{"formula": "InAl3P2Sb2", "sg": "Cm, monoclinic", "case": "+0.75% shear strain between [010] and [001]", "xc": "PBEsol", "remark": "without LO-TO splitting", "highest-frequency Γ mode without LO–TO splitting [cm^-1]": 388}
{"formula": "Sr2Sb2O2S3", "sg": "C2/m, monoclinic", "case": "-2.4% biaxial strain in the (001) plane", "xc": "r2SCAN", "remark": "without LO-TO splitting", "highest-frequency Γ mode without LO–TO splitting [cm^-1]": 654}
{"formula": "Ba2AgAuO4", "sg": "C2/m, monoclinic", "xc": "rev-vdW-DF2", "remark": "without LO-TO splitting", "highest-frequency Γ mode without LO–TO splitting [cm^-1]": 532}
{"formula": "Li6YLuAs4", "sg": "C2/m, monoclinic", "xc": "HSE06", "remark": "without LO-TO splitting", "highest-frequency Γ mode without LO–TO splitting [cm^-1]": 468}
{"formula": "Sn3SSe2", "sg": "C2/c, monoclinic", "case": "on the lattice of Pb3SSe2", "xc": "PBEsol", "remark": "without LO-TO splitting", "highest-frequency Γ mode without LO–TO splitting [cm^-1]": 156}
{"formula": "Ru5Ga", "sg": "Cmmm, orthorhombic", "xc": "r2SCAN", "remark": "without LO-TO splitting", "highest-frequency Γ mode without LO–TO splitting [cm^-1]": 243}
{"formula": "rubidium iodate", "sg": "R3m, rhombohedral", "xc": "r²SCAN+D4", "remark": "without LO-TO splitting", "highest-frequency Γ mode without LO–TO splitting [cm^-1]": 752}
{"formula": "Ba2TlTaO6", "sg": "Fm-3m, cubic", "case": "+1.6% uniaxial strain along [001]", "xc": "HSE06", "remark": "without LO-TO splitting", "highest-frequency Γ mode without LO–TO splitting [cm^-1]": 818}
{"formula": "Pb5ZnSe6", "sg": "C2/m, monoclinic", "xc": "PET-MAD-S 1.6 (machine-learned potential)", "remark": "without LO-TO splitting", "highest-frequency Γ mode without LO–TO splitting [cm^-1]": 155}
{"formula": "paramontroseite VO2", "sg": "Pnma", "case": "+2% biaxial strain in the (001) plane, other dimensions held", "xc": "PBEsol", "remark": "without LO-TO splitting", "highest-frequency Γ mode without LO–TO splitting [cm^-1]": 624, "measured": "unstrained VO2 (low-temperature phase, P21/c): highest zone-centre phonon 710 cm⁻¹ (infrared-active, E perpendicular to a_m, infrared spectroscopy)"}
{"formula": "Ag2GeSTe2", "sg": "Cmc2_1, orthorhombic", "xc": "PET-OMat-S (machine-learned potential)", "remark": "without LO-TO splitting", "highest-frequency Γ mode without LO–TO splitting [cm^-1]": 295}
{"formula": "ZrVSn", "sg": "P4/nmm", "xc": "HSE06", "remark": "without LO-TO splitting", "highest-frequency Γ mode without LO–TO splitting [cm^-1]": 302}